Computed values

We ran r2SCAN+rVV10 on a (100) slab of Cs₃AlP₂ in P2₁/c (top layer Cs, then Cs, from the bulk band edges) (remark: The ionisation energy lies outside the usual range, so it may be wrong) and found that its electron affinity (EA) is 0.64 eV. We ran r2SCAN+rVV10 with HSE06 band edges on the Ge vacancy (V_{Ge}) in cubic cesium tribromogermanate in Pm3̄m (in equilibrium with the competing phases the host would decompose into) (remark: By its imaginary polar vibration the perfect crystal would distort at 0 K, and these numbers are for the undistorted form; Its formation energy is below zero at every Fermi level, so either the crystal takes up this defect in bulk, or a competing phase that would limit it isn't listed) and found that its defect formation energy E^f for a mid-gap Fermi level is -1.65 eV. We ran HSE on a random solid solution of Sc₂Te₁.₁₂₅S₁.₈₇₅ in Fddd and found that its calculated E_g (with SOC) is 0.92 eV, its calculated E_g^dir is 1.12 eV, its calculated E_g bowing factor is 1.33 eV and its band gap bowing with SOC is 1.55 eV. We ran r²SCAN on a dilute N atom occupying a B lattice site (N_{B}) in hexagonal tantalum diboride and found that its solution energy at the solubility limit is 5.69 eV, its volume change of the host lattice is 2.2 Å³ per solute atom and its strongest solute–vacancy binding energy among neighboring sites is 0.93 eV. When Te vacancy in BaWTeO5F2 in P21/c is calculated with r2SCAN with HSE06 band edges (remark: further charges may be stable), the (3−/4−) transition level above the valence band is 2.85 eV and the (3−/4−) transition level below the conduction band is 1.68 eV. When a (101̄0) slab of ScAuGe in P6₃mc (top layer half a plane of Sc, then AuGe) is calculated with r²SCAN, the Sc surface-atom displacement along the outward normal, referenced to the slab center is -0.50 Å. When the (010) surface of CaHfS3 in Pnma (ending in CaS over S, from the bulk band edges) is calculated with HSE, the electron affinity (EA) is 2.91 eV. We ran r²SCAN on a (010) slab of NiRu₂Ga₃ in Cmmm (top layer Ga, then Ru) and found that its work function Φ is 4.73 eV. We ran HSE on a (101̄2) slab of CsFe₃(SeO₃)₂F₆ in P3̄m1 (top layer F, then O, from the bulk band edges) and found that its electron affinity (EA) is 5.01 eV. We ran r2SCAN with HSE06 band edges on the Y vacancy (V_{Y}) in strontium yttrate in Cmcm (in the growth environment that most promotes this defect) and found that its defect formation energy E^f for a mid-gap Fermi level is 2.12 eV. When the (001) surface of PrRhSi2 in Cmcm (ending in PrRhSi2 over PrRhSi2) is calculated with r²SCAN, the surface energy γ is 1.34 J m⁻². When a (112̄2) slab of Sc₅Ge₃S in P6₃/mcm (top layer Ge, then 2 Sc) is calculated with r²SCAN, the isotropic part of the surface stress tensor (positive for tension) is 1.2 N/m.